## wurtzite ZnSe (P6<sub>3</sub>mc, hexagonal)
derived from HSE06 and from an estimate of the branch point (r²SCAN) results
shifted height of the branch point above the valence-band top: 1.467 eV